r²SCAN run on La5Ag4Au in P4/mmm finished: first-neighbor distance r(La–Au) = 3.25 Å, first-neighbor distance r(La–Ag) = 3.28 Å
r²SCAN run on Pd4AuHgAs in P4/mmm finished: first-neighbor distance r(Pd–As) = 2.50 Å, first-neighbor distance r(Au–Hg) = 2.87 Å
r²SCAN run on Pt2AgZn in R-3m finished: first-neighbor distance r(Pt–Zn) = 2.60 Å, Ag–Ag nearest-neighbor distance = 2.82 Å
r2SCAN+rVV10 run on CsCmTe2 in P63/mmc finished: dNN(Cm–Te) = 3.15 Å, first-neighbor distance r(Cs–Te) = 3.78 Å
r²SCAN run on NaPtF6 in P312 finished: first-neighbor distance r(Pt–F) = 1.90 Å, first-neighbor distance r(Na–F) = 2.29 Å
r2SCAN+U run on Ca2Fe3O8 in P-1 finished: first-neighbor distance r(Fe–O) = 1.80 Å, first-neighbor distance r(Ca–O) = 2.28 Å
r²SCAN run on Y2MnNi4Ge3 in P-4m2 finished: first-neighbor distance r(Ni–Ge) = 2.32 Å, first-neighbor distance r(Mn–Ni) = 2.39 Å, first-neighbor distance r(Y–Ge) = 3.05 Å
r²SCAN run on MgAg4Zn3 in Pmm2 finished: Zn–Zn nearest-neighbor distance = 2.60 Å, first-neighbor distance r(Ag–Zn) = 2.66 Å, first-neighbor distance r(Mg–Zn) = 2.70 Å, first-neighbor distance r(Mg–Ag) = 2.77 Å
r²SCAN run on FeZnGe in Pmmm finished: first-neighbor distance r(Fe–Ge) = 2.40 Å, first-neighbor distance r(Fe–Zn) = 2.56 Å
r2SCAN+rVV10 run on Rb2PbCd2Se4 in C2/m finished: first-neighbor distance r(Cd–Se) = 2.58 Å, first-neighbor distance r(Pb–Se) = 3.08 Å, first-neighbor distance r(Rb–Se) = 3.50 Å
r²SCAN run on ScPt5Al in P4/mmm finished: first-neighbor distance r(Pt–Al) = 2.51 Å, first-neighbor distance r(Sc–Pt) = 2.80 Å
r²SCAN run on VMn5Al4 in P4/mmm finished: first-neighbor distance r(V–Mn) = 2.60 Å, first-neighbor distance r(Mn–Al) = 2.63 Å
r2SCAN+rVV10 run on CsGa3S5 in P21/c finished: first-neighbor distance r(Ga–S) = 2.21 Å, first-neighbor distance r(Cs–S) = 3.55 Å
r²SCAN run on TlCu2InS4 in I-4 finished: first-neighbor distance r(Cu–S) = 2.30 Å, first-neighbor distance r(In–S) = 2.50 Å, first-neighbor distance r(Tl–S) = 2.59 Å
r²SCAN run on Sr3MgPt8 in R3m finished: Pt–Pt nearest-neighbor distance = 2.68 Å, first-neighbor distance r(Mg–Pt) = 3.09 Å, first-neighbor distance r(Sr–Pt) = 3.11 Å
r²SCAN run on La2Ni7P4 in Pmn21 finished: first-neighbor distance r(Ni–P) = 2.14 Å, first-neighbor distance r(La–P) = 3.00 Å
r2SCAN+rVV10 run on Rb3Ac2PuS6 in C2/m finished: first-neighbor distance r(Pu–S) = 2.85 Å, first-neighbor distance r(Ac–S) = 2.99 Å, first-neighbor distance r(Rb–S) = 3.34 Å
r2SCAN+rVV10 run on YPu2Br6 in C2/m finished: first-neighbor distance r(Y–Br) = 2.82 Å, first-neighbor distance r(Pu–Br) = 2.95 Å
r²SCAN run on Sc2HfTiP4 in P2/m finished: first-neighbor distance r(Ti–P) = 2.55 Å, first-neighbor distance r(Hf–P) = 2.60 Å, first-neighbor distance r(Sc–P) = 2.61 Å
r²SCAN run on Y2AuSi in P21/m finished: first-neighbor distance r(Au–Si) = 2.74 Å, first-neighbor distance r(Y–Au) = 3.00 Å
r²SCAN run on Sc4Co3Ir in Pmmm finished: first-neighbor distance r(Sc–Co) = 2.71 Å, first-neighbor distance r(Sc–Ir) = 2.74 Å
r2SCAN+rVV10 run on NaLiHgBr4 in Imma finished: first-neighbor distance r(Hg–Br) = 2.64 Å, first-neighbor distance r(Li–Br) = 2.71 Å, first-neighbor distance r(Na–Br) = 2.86 Å
r²SCAN run on TiNb5Mo6 in Immm finished: first-neighbor distance r(Nb–Mo) = 2.76 Å, first-neighbor distance r(Ti–Mo) = 2.78 Å
r²SCAN run on SrZnOSe in Pnma finished: first-neighbor distance r(Zn–O) = 1.93 Å, first-neighbor distance r(Sr–O) = 2.43 Å, first-neighbor distance r(Zn–Se) = 2.52 Å
r²SCAN run on Sc2AlCrS6 in R3 finished: first-neighbor distance r(Al–S) = 2.39 Å, first-neighbor distance r(Cr–S) = 2.42 Å, first-neighbor distance r(Sc–S) = 2.54 Å
r²SCAN run on BiBO3 (bismuth orthoborate) in Pna21 finished: first-neighbor distance r(B–O) = 1.36 Å, first-neighbor distance r(Bi–O) = 2.21 Å
r²SCAN run on Sc2ZrAl in P4/mmm finished: first-neighbor distance r(Sc–Al) = 2.96 Å, first-neighbor distance r(Sc–Zr) = 3.20 Å
r2SCAN+rVV10 run on Tl5Sb2Br12 in C2/m finished: first-neighbor distance r(Sb–Br) = 2.77 Å, first-neighbor distance r(Tl–Br) = 2.92 Å
r²SCAN run on TlCaHfF7 in Cmcm finished: first-neighbor distance r(Hf–F) = 2.01 Å, first-neighbor distance r(Ca–F) = 2.25 Å, first-neighbor distance r(Tl–F) = 2.96 Å
r2SCAN+rVV10 run on ScPSe2S2 in P-1 finished: first-neighbor distance r(P–S) = 2.01 Å, first-neighbor distance r(P–Se) = 2.21 Å, first-neighbor distance r(Sc–S) = 2.55 Å
r2SCAN+rVV10 run on KNa2MnS4 in I-42m finished: first-neighbor distance r(Mn–S) = 2.11 Å, first-neighbor distance r(Na–S) = 2.72 Å, first-neighbor distance r(K–S) = 3.31 Å
r²SCAN run on HfTa3Cr8 in P3m1 finished: Cr–Cr nearest-neighbor distance = 2.41 Å, first-neighbor distance r(Ta–Cr) = 2.83 Å, first-neighbor distance r(Hf–Cr) = 2.87 Å